First-principles data

When a free-standing 2D crystal of GeSb2Se2Te2 (R3m) (1 layer) is calculated with rev-vdW-DF2 (remark: doubtful), the conduction band minimum below the vacuum level is 5.24 eV.